[vdW-DF-cx] NiLaC2(010) in Amm2, 6.9 Å thick film (remark: doubtful: it includes the strain energy of another functional's geometry): surface energy = 2.1 J/m²
[PET-MAD-S 1.6+D3(BJ) (machine-learned potential)] hexagonal WSi2(0001), 8.8 Å thick film: surface energy = 2.3 J/m²
[DFT (PBEsol)] Nb2TiN3(010) in Cmcm, 15.3 Å thick film: surface energy = 2.4 J/m²
[DFT (PBEsol)] rock-salt VC in Fm-3m, (001) surface, 4.2 Å film (remark: doubtful: it includes the strain energy of another functional's geometry): surface energy = 1.7 J/m² [lab value: VC (Fm-3m): mean surface energy 1.35 J/m²]
[DFT (PBEsol)] ordered Hf0.5Zr0.5MoC2(010) in C2/m, 6.3 Å thick film: surface energy = 3.1 J/m²
[r2SCAN meta-GGA] ZrTiO4 in Pmma, (100) surface, 7.8 Å film: surface energy = 0.9 J/m²
[DFT (PBEsol)] Sc2YN3(110) in I4/mmm, 6.9 Å thick film: surface energy = 1.1 J/m²
[PET-OMAD-S+D3(BJ) (machine-learned potential)] AgYSe2(11-20) in P3m1, 6.2 Å thick film: surface energy = 0.9 J/m²